Calculated properties

Crystal & Symmetry & Functional & Result \\
\hline
Se (elemental selenium) & P2$_{1}$2$_{1}$2$_{1}$, orthorhombic & r²SCAN+rVV10 & average Bader volume of Se 31.2 Å^3 \\
Sc2NiIr3 & R-3m & r2SCAN & V$_{zz}$(Sc) -0.70 ×10²¹ V/m²; η of the EFG at Sc 0.00; magnitude of e²qQ/h at the Sc site 3.74 MHz; highest nuclear quadrupole resonance frequency of scandium 0.802 MHz; V$_{zz}$(Ni) -0.96 ×10²¹ V/m²; η of the EFG at Ni 0.00 \\
CuF$_{6}$HgZn & C2/c, monoclinic & r²SCAN+U & net magnetization 0.11 Bohr magnetons per atom \\
Cu$_{3}$F$_{12}$RuTl$_{2}$ & C2/m, monoclinic & r²SCAN+U & mean atoms-in-molecules (AIM) charge on Tl 0.92 e; mean atoms-in-molecules (AIM) charge on Cu 1.46 e; mean atoms-in-molecules (AIM) charge on Ru 2.19 e; mean atoms-in-molecules (AIM) charge on F -0.70 e \\
Pb2O3 & Pnma & r2SCAN & dE_g/dP 9.3 meV/GPa; computed dE_g/d ln V -1.18 eV; computed change in the smallest direct energy gap per unit volumetric strain -1.43 eV; hydrostatic bulk modulus 128 GPa \\
AtBrGa & P1, triclinic & r²SCAN+rVV10 & formation energy -0.56 eV/atom \\
AlLi$_{4}$Sc$_{3}$Se$_{8}$ & R$\bar{3}$m, rhombohedral & r²SCAN shifted to the HSE06 gap & computed absorption edge offset above E$_{g}$ 0.49 eV; absorption threshold for vertical transitions at α = 10 μm⁻¹ 2.84 eV; absorption coefficient at 589 nm from direct transitions 1.0 per μm; η$_{max}$ of an ideal 0.5 μm thick solar cell (direct transitions only) 21.5 % \\
NSbSr$_{4}$Te & Cmcm, orthorhombic & r²SCAN+rVV10 shifted to the HSE06 gap & refractive index n (λ → ∞) 2.56; electronic dielectric constant 6.57; optical constant n at 589 nm 3.00; Δn (long-wavelength limit) 0.053; double refraction for 589 nm light 0.220; absorption threshold for vertical transitions at α = 1 μm⁻¹ 1.98 eV \\